Formula, Symmetry, Method, Equilibrium volume predicted by a machine-learned interatomic potential [Å³ per atom], Formation energy ΔEf with structures relaxed and evaluated by a machine-learned interatomic potential [eV atom⁻¹], MLIP energy above competing phases (MLIP-relaxed structures) [meV/atom]
Li4MnN2, I4/m, "the learned potential PET-OMATPES, at its own relaxed structure and not DFT's", 9.99, -0.499, 99
Ta7WBTe, Cmcm, "the learned potential PET-MAD, at its own relaxed structure and not DFT's", 17.45, -0.241, 50
K2CuBePSe, Pnma, "the learned potential PET-MAD, at its own relaxed structure and not DFT's", 22.46, -0.707, 88
RbCuPdS3, C2/m, "the learned potential PET-MAD, at its own relaxed structure and not DFT's", 29.14, -0.589, 85
Ho2ScGaO6, C2/m, "the learned potential PET-OMat, at its own relaxed structure and not DFT's", 11.55, -3.078, 97
CuPdTa2S6, C2/m, "the learned potential PET-MAD, at its own relaxed structure and not DFT's", 16.99, -0.795, 114
Ca4CoO5, R-3m, "the learned potential PET-OMATPES, at its own relaxed structure and not DFT's", 12.85, -2.741, 55
Sc2Ti2B5C, P-3m1, "the learned potential PET-MAD, at its own relaxed structure and not DFT's", 10.31, -0.970, 15
BeBC, P-3m1, "the learned potential PET-MAD, at its own relaxed structure and not DFT's", 6.50, 0.054, 249
TaNF, R-3m, "the learned potential PET-MAD, at its own relaxed structure and not DFT's", 12.26, -1.784, 388
RePdPt7Pb, I4/mmm, "the learned potential PET-MAD, at its own relaxed structure and not DFT's", 15.92, -0.100, 32
Th4Pa3B3, P6_3mc, "the learned potential PET-MAD, at its own relaxed structure and not DFT's", 22.42, -0.179, 171
YCrIrO6, P-31c, "the learned potential PET-OMATPES, at its own relaxed structure and not DFT's", 12.00, -2.100, 90
Cs2NiIrO4, Amm2, "the learned potential PET-OMATPES, at its own relaxed structure and not DFT's", 23.87, -1.181, 44
La3FeBi3Sb3, C2, "the learned potential PET-OMATPES, at its own relaxed structure and not DFT's", 30.75, -0.809, 109
ThPaHf3P5, R3m, "the learned potential PET-MAD, at its own relaxed structure and not DFT's", 19.94, -1.489, 62
KU2O6, P4/mmm, "the learned potential PET-OMATPES, at its own relaxed structure and not DFT's", 16.64, -3.250, 30
Rb2C4N3I, P-6m2, "the learned potential PET-MAD, at its own relaxed structure and not DFT's", 20.02, -0.308, 189
MnRh3V2Te3, Imm2, "the learned potential PET-OMATPES, at its own relaxed structure and not DFT's", 19.33, -0.414, 109
ThMn2Fe2Si4, P4mm, "the learned potential PET-OMATPES, at its own relaxed structure and not DFT's", 13.90, -0.452, 44
CsVMoBr6, P3m1, "the learned potential PET-OMATPES, at its own relaxed structure and not DFT's", 35.27, -1.240, 47
CuMnO3, Im-3, "the learned potential PET-OMATPES, at its own relaxed structure and not DFT's", 9.08, -1.428, 73
GdTa2BeB5, P6_3/mmc, "the learned potential PET-OMATPES, at its own relaxed structure and not DFT's", 10.33, -0.723, 3
Nd2Mg4In2As7, P-3m1, "the learned potential PET-OMat, at its own relaxed structure and not DFT's", 27.14, -0.664, 76